Computed values

Formula, System, Theory, Remark, hop distance over the barrier [Å], Maximum net host-atom displacement Δr_max for the jump [Å], "Barrier height of that single hop above the higher of its two minima, at coarser numerical settings [eV]", Em of that single hop from its lower-energy site (coarser settings) [eV]
"a-SiOCN (11 at.% H, Si40O40N18C10H14 supercell)", "one Ne atom, at one cell's bottleneck, in a ring of 8 Si, 2 C, 1 N and 5 O atoms, centred 2.07 Å from the nearest atom of the undisturbed glass, closest contact Ne to H 2.28 Å", r²SCAN+rVV10, the glass is a bond-switching model, 8.4, 0.1, 0.48, 0.48